First-principles data

compound & symmetry & system & functional & Debye temperature from elastic constants [K] \\
\hline
TiHfCr & Imma & - & r²SCAN & 176.3 \\
NaBaAgGeS4 & I-4 & on the lattice of NaBaAgSnS4 & PBEsol & 220.7 \\